DFT results

SrPd2SiP (space group I4mm), keeping the SrPd2GeP lattice | PET-OMAD-S (machine-learned potential) | lowest zone-center optical phonon frequency (negative if imaginary): 94.38 cm^-1
ZnCd3STe3 (space group P3m1) | HSE06 | cell volume per atom: 31.4 Å^3/atom
Ti2Ru (space group Cmcm) | OFR2 | cell volume per atom: 15.0 Å^3/atom
Mg3YPd4 (space group P4/mmm) | r²SCAN | calculated energy gap: 0.00 eV
TiTa (space group P2_1/m) | PET-OMat-S (machine-learned potential) | cell volume per atom: 17.8 Å^3/atom
Zr2NbMo5 (space group C2/m) | r²SCAN | cell volume per atom: 17.2 Å^3/atom
Ga3AlPAs3 (space group Amm2), (001) biaxial strain, ε = +1.5% | PBEsol | lowest zone-center optical phonon frequency (negative if imaginary): 60.68 cm^-1
PdNi2Ga (space group P4/mmm) | PBEsol | lowest zone-center optical phonon frequency (negative if imaginary): 126.0 cm^-1
La2Y2Pt2O (space group I4/mmm) | r²SCAN | cell volume per atom: 23.2 Å^3/atom
Y2SbTe (space group P4/mmm) | LDA | cell volume per atom: 27.5 Å^3/atom
BeGaAlSe4 (space group I-4), (001) plane strained biaxially by +1.6%, remaining dimensions unchanged | PET-OMAD-S (machine-learned potential) (remark: without LO-TO splitting) | highest phonon wavenumber at q = 0 (without LO–TO splitting): 477 cm^-1
Li3YSc2S3Te3 (space group P31m), (10-10) biaxial strain, ε = -1.6% | PBEsol | lowest zone-center optical phonon frequency (negative if imaginary): 56.13 cm^-1
SnGeSeTe (space group R3m) | mBJ (remark: doubtful) | directionally averaged hole effective mass (harmonic mean): 0.157 m_e
ZrV5W2 (space group I4/mmm) | PBEsol (remark: without LO-TO splitting) | highest phonon wavenumber at q = 0 (without LO–TO splitting): 280 cm^-1
Ag2P2O7 (space group C2/m), +1.12% shear strain between [001] and [010] | r2SCAN+D4 | E(ε) − E(0): 0.219 meV atom⁻¹ | tangential stress: 0.490 GPa
Ru2Ga3 (space group I4/mmm), keeping the Ru2Al3 lattice | HSE06 | calculated energy gap: 0.00 eV
Hf2ScN (space group P6_3/mmc), under uniaxial strain of +1.2% in the [11-20] direction | PET-OMAD-S (machine-learned potential) | E(ε) − E(0): 1.486 meV atom⁻¹ | uniaxial normal stress (compression negative): 2.272 GPa
WRh4 (space group I4/mmm) | MACE-MPA-0 (machine-learned potential) | cell volume per atom: 14.5 Å^3/atom
L12 Fe3Pt (space group Pm-3m), (110) plane strained biaxially by +2.4%, remaining dimensions unchanged | HSE06 (remark: without LO-TO splitting) | highest phonon wavenumber at q = 0 (without LO–TO splitting): 257 cm^-1
Sn7SSe5Te (space group R3m) | r²SCAN (remark: doubtful: the gap is so narrow that the bands may be inverted) | directionally averaged hole effective mass (harmonic mean): 0.236 m_e
TiHf2CN2 (space group I4mm) | LDA | cell volume per atom: 10.8 Å^3/atom
Al4N3As (space group R-3m) | r2SCAN+rVV10 | formation energy from the elements: -0.85 eV/atom
KInSiGeO6 (space group C2) | r2SCAN+D3(BJ) (remark: doubtful: it includes the strain energy of another functional's geometry) | ΔE_mix vs. C2/c KInGe2O6 and C2/c KInSi2O6: 4.108 meV atom⁻¹
Sn2STe (space group Cm) | PBE0 | cell volume per atom: 29.3 Å^3/atom
W2Zr2S7Se (space group P3m1) | r2SCAN+D3(BJ) (remark: without LO-TO splitting) | highest phonon wavenumber at q = 0 (without LO–TO splitting): 416 cm^-1
LuWO4 (space group P2/c), (010) biaxial strain, ε = +1.6% | BEEF-vdW | density of states within about 0.4 eV of the Fermi energy: 0.502 states/eV per atom | E(ε) − E(0): 4.640 meV atom⁻¹ | avg. in-plane stress (+ = tension): 3.993 GPa
AuInSn (space group P4_2/mmc) | r2SCAN+D3(BJ)+SOC | cell volume per atom: 23.8 Å^3/atom
NiPt3Cu8 (space group P-3m1) | PET-OMat-S (machine-learned potential) | bulk modulus K: 169 GPa
LaMgAuAg (space group R3m) | HSE06 | density of states within about 0.2 eV of the Fermi energy: 0.601 states/eV per atom | average Fermi velocity: 5.924 10⁵ m/s
InAsO3 (space group R3m) | PBEsol | bulk modulus K: 83 GPa
ZrNiCuAl (space group F-43m) | r²SCAN | density ρ: 6.904 g cm⁻³ | average nearest-neighbour interatomic distance: 2.658 angstrom | lattice parameter along the a axis: 6.139 angstrom | Zr-site bond length averaged over the 8 nearest neighbours: 2.658 angstrom
HfCl4 (space group I-42m) | r2SCAN+D3(BJ) (remark: without LO-TO splitting) | highest phonon wavenumber at q = 0 (without LO–TO splitting): 382 cm^-1